HSE06 ΔSCF on r2SCAN+rVV10 geometries run on dried a-SiO2 with strained, exposed Si atoms and 1.4 free OH groups per nm², C atom (in C2F3O2; bonded to 2 O and C) of reacted CF3COOH (split into C2F3O2 (on Si) and H (on O)), θ = 0.69 nm⁻² (remark: its lab check passed, but had no case like this; one small patch, and a learned potential made the glass; the surface is metastable, as it has a lower form; other products may be lower; less sure, as electrons probably drifted into a level that the hole pulls down) finished: EB(C 1s) (adsorbate-free surface E_vac = 0, calibrated to one experimental line) = 296.03 eV